- surface reaction cyclo[CH(SiCl2)CHCHCHCH]* → (C5H5)* + SiCl2* over the Ni/Si-terminated (111) plane of NiSi: harmonic transition-state theory on optB88-vdW//rev-vdW-DF2 (remark: the same calculation in rev-vdW-DF2 missed its lab check on barriers; the barrier may be too low, as DFT didn't follow the whole path) log10 of the forward rate constant in s⁻¹ (200 °C) 8.3, log10 of the forward rate constant in s⁻¹ (300 °C) 9.2, log10 of the forward rate constant in s⁻¹ (400 °C) 9.8, log10 of the backward rate constant in s⁻¹ (300 °C, per site at unit coverages) 6.0
- (101) surface of α-cristobalite SiO2 with 4.9 Q³ silanols/nm², band of the O-H stretch of hydrogen-bonded OH bonded to Si (one mode per cell) at the reacting site before the step Hf-O-H* + SiH3(NiPr2) → Hf-O-SiH3* + HNiPr2 (earlier: HfCl4 binds at O-H and loses Cl as HCl, then H2O replaces the grafted group's Cl with OH, releasing HCl (three times)), cell area 1.6 nm²: r²SCAN+rVV10 mean length of the stretching bonds 0.982 Å, Cartesian force constant between the bond's two atoms (along the bond) 39.9 eV/Å², hydrogen-bond length from H to O 1.77 Å
- low-density a-InGaZnO4 model with ρ = 4.75 g·cm⁻³, O atom (bonded to 2 In and 2 Zn at 1.90 to 2.25 Å), defect-free, melt-quenched sample 8: HSE06 on r²SCAN geometries (remark: such values missed their lab check; a learned potential made the glass) quadrupole coupling C_Q of ¹⁷O -1.90 MHz
- CH2(a) → CH(a) + H(a) on the Si-terminated (110) face of Mo3Si: harmonic transition-state theory on rev-vdW-DF2 (remark: this method missed its lab check on barriers) log10 of the forward rate constant in s⁻¹ (200 °C) 9.0, log10 of the forward rate constant in s⁻¹ (300 °C) 9.7, log10 of the forward rate constant in s⁻¹ (400 °C) 10.3, log10 of the backward rate constant in s⁻¹ (300 °C, per site at unit coverages) 11.6
- I/MoSi2(110) (atomic adlayer, tetragonal substrate, Mo/Si termination), surface cell area 1.25 nm²: RPBE//rev-vdW-DF2 (remark: not checked against measurements) mean formation energy per adsorbate (0.8 per nm², against I2(g)) -1.34 eV, mean formation energy per adsorbate (1.6 per nm², against I2(g)) -1.32 eV, mean formation energy per adsorbate (2.4 per nm², against I2(g)) -1.28 eV, mean formation energy per adsorbate (3.2 per nm², against I2(g)) -1.28 eV, mean formation energy per adsorbate (4.0 per nm², against I2(g)) -1.26 eV, mean formation energy per adsorbate (4.8 per nm², against I2(g)) -1.25 eV
- Si, vanadium at an interstitial site, charge +2, spin 3/2, about Td symmetry, nucleus: Si with 4 Si at 2.35 to 2.36 Å, 6.09 Å from the atom with the most spin, mean of 24 alike: HSE06 hybrid DFT (remark: the isotropic part lacks core polarization) isotropic ²⁹Si hyperfine coupling a -0.56 MHz, axial ²⁹Si hyperfine coupling b (A∥ = a + 2b) -0.12 MHz
- a-InGaZnO (In:Ga:Zn = 3:1:1), O atom (bonded to 1 In and 2 Ga; to 2 In and 1 Ga without the defect; 2.46 Å from the defect) at interstitial H (charge -1; as H on metal; nearest metals In at 1.8 Å, In at 2.2 Å, Ga at 2.9 Å, In at 3.0 Å and Zn at 3.7 Å): r2SCAN meta-GGA (remark: such values missed their lab check; a learned potential made the glass; usually not the lowest form at this charge; includes a lasting rearrangement of the glass) quadrupole coupling C_Q of ¹⁷O 5.08 MHz, field-gradient asymmetry η 0.63
- amorphous Si3N4 with 4.3 NH2 and 4.3 NH per nm², reaction RuCpEt(CO)2 → RuC9H10O2* (in which the surface's Si-N bond parts; RuCpEt(CO)2 = dicarbonyl(cyclopentadienyl)(ethyl)ruthenium), 1.16 nm² cell: r²SCAN+rVV10 (remark: this method missed its lab check on barriers; its edge-sharing tetrahedra may be unusually reactive; one patch of a glass that a learned potential made; the slab has a lower form) activation barrier (from the adsorbed state) 1.17 eV, transition-state energy (relative to the separated reactants) 0.36 eV